- HfFeAl5 (space group P4/mmm), at 10 GPa: PET-OMAD-S (machine-learned potential) volume 14.6 Å³ per atom